DFT results

1. amorphous SiO2 with 4.1 OH per nm², loss peak (mostly the O-H stretch of weakly hydrogen-bonded OH bonded to Si; the lower in wavenumber of 2 such) in the infrared difference spectrum (after less before, reacting groups only, field normal to the surface, 20 cm-1 line width) of the step O-H* + O-MoCl4* → (O)2MoCl3* + HCl (earlier: MoCl5 binds at O-H and loses Cl as HCl), 1.5 nm² cell: r2SCAN+rVV10 (remark: not checked against measurements; one small patch, and a learned potential made the glass; the product may have lower forms) equivalent single-line IR intensity of the bleach (peak-height basis, per cell) 120 km/mol